First-principles data

Pd substituting for one Cu atom at a depth of 4.1 Å in Cu(111); rev-vdW-DF2; Pd z-coordinate relative to the top atoms of the clean slab (positive towards vacuum): -4.13 Å; off-centre displacement of the palladium atom: 0.02 Å; minimum Pd–Cu interatomic distance: 2.58 Å; partial charge on Pd from Bader analysis: -0.38 e; maximum atomic displacement d_max in the host: 0.06 Å